FeSi (Pm-3m), +2% biaxial strain in the (111) plane, other dimensions held by HSE06 => D(E) averaged from about 0.2 eV below to about 0.2 eV above EF 0.050 states/eV per atom, E_strained − E_unstrained 14.72 meV atom⁻¹, mean biaxial stress (tension positive) 11.09 GPa